First-principles data

compound & space group & theory & result \\
\hline
Dy1 K2 Sb1 Te4 & P2/m & r2SCAN+rVV10 & Te 5s electron count per atom (filled states) 1.8; DOS-weighted average of E − E_VBM over occupied Te 5s states -10.25 eV; Te 5p electron count per atom (filled states) 4.7; DOS-weighted average of E − E_VBM over occupied Te 5p states -1.67 eV \\
Cd1 F8 Li2 Mo1 & C2/m & r2SCAN+U & hole effective mass along the b axis 6.2 m_e; hole effective mass along the a axis 12 m_e \\
K3 O3 Sb1 & P2_13 & DFT (r2SCAN) & rate of change of the band gap with pressure 81.0 meV/GPa; calculated V(dE_g/dV) -1.88 eV; calculated V(∂E_g^dir/∂V) -1.90 eV; bulk modulus 23.2 GPa \\
Dy2 K2 Np1 Se6 & C2/m & r2SCAN+rVV10 & VB1–VB2 splitting in the spin channel of the VBM 0.01 eV \\
ordered InSb0.5P0.5 & Cm & hybrid DFT (HSE06) & calculated direct band gap 0.51 eV; calculated E_g (with SOC) 0.40 eV; calculated minimum vertical band gap in the presence of SOC 0.40 eV \\
In2 Se3 Si1 & P-1 & r2SCAN+rVV10 & hole mass m_h at 17° off the b-axis 0.25 m_e; m_h* at 20° from [111] 0.34 m_e; m_h* at 26° from [10−1] 1.9 m_e \\
Au1 In4 Zn1 & P4/mmm & DFT (r2SCAN) & Au 5d PDOS at E_F (states/eV/Au atom) 0.082; Zn 3d PDOS at E_F (states/eV/Zn atom) 0.012; In 5s PDOS at E_F (states/eV/In atom) 0.12; In 5p PDOS at E_F (states/eV/In atom) 0.34 \\
Al3 Pd1 Zr2 & P6_3/mmc & DFT (r2SCAN) & CIELAB lightness 78; CIELAB a* -1; CIELAB b* (+ yellow, − blue) 5; CIELAB chroma 6 \\
Cu1 Y6 Zn5 & Cmmm & DFT (r2SCAN) & interband contribution to ε_2 at 0.5 eV 24; interband contribution to ε_2 at 0.75 eV 15; interband contribution to ε_2 at 1 eV 15; interband contribution to ε_2 at 1.25 eV 16; interband contribution to ε_2 at 1.5 eV 17; interband contribution to ε_2 at 2 eV 16 \\
Ag1 N1 Sc3 & I4/mcm & DFT (r2SCAN) & unscreened Drude plasma frequency ħω_p 2.66 eV; lowest bare plasma energy over all polarisations 2.49 eV; ħω of the lowest plasmon 6.14 eV; solar absorptivity of the opaque material 57 %; luminous transmittance of a 10 nm thick film 34 %; width of the hyperbolic region 0.00 eV \\
PdUS4 & P2/m & r2SCAN+rVV10 & net magnetization 0.00 μ_B/atom \\
Ca4 La1 Se8 Y3 & R-3m & r2SCAN+rVV10 & resistivity × MFP, worst axis 28.6 ×10⁻¹⁶ Ω m² \\
CoGe2 & Cmce & DFT (r2SCAN) & interband contribution to ε_2 at 3 eV 18; interband contribution to ε_2 at 5 eV 17 \\
C8H12F6N4O6S2Zn & P-1 & r2SCAN+rVV10 & F 2p electron count per atom (filled states) 5.1; DOS-weighted average of E − E_VBM over occupied F 2p states -6.32 eV \\
In1 Pt1 Th1 & P-62m & DFT (r2SCAN) & interband contribution to ε_2 at 0.5 eV 19; interband contribution to ε_2 at 0.75 eV 28; interband contribution to ε_2 at 1 eV 29; interband contribution to ε_2 at 1.25 eV 34; interband contribution to ε_2 at 1.5 eV 32; interband contribution to ε_2 at 2 eV 26 \\
Br2 Rh2 S1 Se1 & Cm & r2SCAN+SOC & SOC-induced valence-band spin splitting 16 meV; spin-orbit-induced spin splitting in the conduction band 0.00 meV; linear spin-splitting coefficient of the conduction band 0.15 eV Å \\